Simulation summary

Q: What does binary-encounter-Bethe (BEB) theory on Hartree-Fock orbitals with an ωB97M-V threshold give for gaseous SiCl3(dmae) (name: trichloro(2-dimethylaminoethoxy)silane) (remark: not checked against measurements)?
A: The total electron-impact ionization cross section at 10 eV is 0.194 Å², the total electron-impact ionization cross section at 12 eV is 0.499 Å², the total electron-impact ionization cross section at 15 eV is 2.28 Å², the total electron-impact ionization cross section at 20 eV is 7.54 Å², the total electron-impact ionization cross section at 30 eV is 15.7 Å² and the total electron-impact ionization cross section at 50 eV is 23.0 Å².

Task: estimate the PBEsol at r2SCAN's lattice result for a Si-for-Hf substitution complexed with a W-for-Hf substitution (Si_Hf–W_Hf) in baddeleyite-type hafnium dioxide (C1-symmetric defect with net charge +2).
Answer: mean distance from Si to 3 O neighbours (for the defect's Si) 1.675 Å

Q: What does DD-RSH-CAM give for a Sr-for-Ga substitution (Sr_Ga) in zinc-blende gallium(III) arsenide (remark: a lower state may be missing; a further charge may be stable; this method missed its lab check)?
A: The lowest stable charge is -1 e.

Q: What does HSE06 (relaxed in HSE06) give for N_O in amorphous In-Zn oxide (In:Zn = 5:1) (at an O site with original bond lengths of 1.87 and 1.91 Å (Zn–O) and 2.03 Å (In–O)) (remark: a learned potential made the glass; not checked against measurements, and a related check on crystals missed; one site in one model)?
A: The effective correlation energy U is 0.15 eV.